Computed values

HSE06 gives the nitrogen–zinc complex (N<sub>O</sub>–Zn<sub>In</sub>) in cubic indium sesquioxide (charge +2, spin 1, on the In site with 6 O at a mean 2.19 Å, about C1 symmetry, nucleus: Zn with 4 O at 1.98 to 2.10 Å and 1 N at 2.21 Å, part of the defect, 2.21 Å from the atom with the most spin) (remark: the isotropic part lacks core polarization) a zinc-67 hyperfine interaction along the principal axis of weakest coupling of 2.40 MHz, a ⁶⁷Zn HFC tensor eigenvalue of intermediate magnitude of -2.68 MHz and a ⁶⁷Zn HFC tensor eigenvalue of greatest magnitude of -3.77 MHz.
r2SCAN ΔSCF on r2SCAN+rVV10 geometries gives a C atom (in a molecule with no bond to the surface; bonded to 3 H and Si; one of 3 alike) of intact adsorbed SiMe3(OEt) on α-cristobalite SiO<sub>2</sub> (101) with silanol number α<sub>OH</sub> = 4.9 nm⁻² (single silanols) (coverage 0.61 per nm²) (remark: not checked against measurements) a core-level C 1s binding-energy shift (relative to C bonded to 3 H and Si in gaseous SiMe3(OEt)) of -0.08 eV.
ωB97M-V/SMD//B3LYP-D4 predicts that the second transition state in the aqueous oxidation of the Si-Si bond of Si(OH)2-Si on an edge of a ten-atom cage cut from silicon and capped with H, as on a (100) face (a cluster model of silicon) by H2O2 with F⁻ (3 further explicit waters, etchant at 1 mol/L, its parts already together, multistep oxidation; at this point: Si-Si breaks) has a Si-Si WBO (bond to leaving group) of 0.10, an intrinsic atomic orbital (IAO) charge on the Si center of 1.58 e and a leaving Si atom charge (IAO) of -0.42 e.
r2SCAN on HSE06 geometries gives the carbon–titanium complex (C<sub>O</sub>–Ti<sub>Hf</sub>) in ferroelectric orthorhombic hafnium dioxide (charge +1, spin 1/2, on the O site with 3 Hf at a mean 2.10 Å, about C1 symmetry, nucleus: O with 2 Hf at 2.03 to 2.08 Å and 1 Ti at 2.17 Å, 2.78 Å from the atom with the most spin) (remark: this charge is never the stable one; the electron may be partly the host's own) a ¹⁷O quadrupole coupling constant of -1.79 MHz and a spin density integrated over the atom's Voronoi cell of 0.023 electrons.